Task: estimate the r2SCAN meta-GGA result for the titanium molybdenum boride TiMo3B4 in Amm2, orthorhombic.
Answer: E_form -0.69 eV/atom

Q: What does r2SCAN meta-GGA give for the lithium neptunium oxide LiNpO4 in R-3m, rhombohedral?
A: The V/N is 11.8 Å³/atom.